First-principles data

[r2SCAN] Ag4Au5In in P4/mmm, no. 123: L* = 93, color coordinate a* = -2, CIELAB b* = 15, C* = 16
[r2SCAN] Ti4InC2Bi in P-6m2, no. 187: interband ε2 at 3 eV = 13, interband ε2 at 5 eV = 12
[r2SCAN] Rb2KBiF6 in Fm-3m: energy offset between the first and second valence bands = 2.18 eV
[r2SCAN+rVV10] SrCa2PuSe4 in P2/m: Drude plasma energy ħΩ_p = 1.54 eV, Fermi velocity vF (rms) = 3.23 ×10⁵ m/s, electrical resistivity times electron MFP = 76.1 ×10⁻¹⁶ Ω m², minimum plasma frequency = 1.40 eV, ħω_p (max) = 1.61 eV, best-axis ρλ = 67.6 ×10⁻¹⁶ Ω m²